{"formula": "In5PAs4", "sg": "Cm", "case": "-3% biaxial strain in the (001) plane", "xc": "r2SCAN meta-GGA", "theoretical direct gap Eg,dir [eV]": 0.302}